{"compound": "SrI4", "space_group": "P-1", "system": "neutral I interstitial, 30-atom cell", "method": "r2SCAN+D4", "M_tot per cell [μB]": 1, "maximum local spin moment [μB]": 0.337}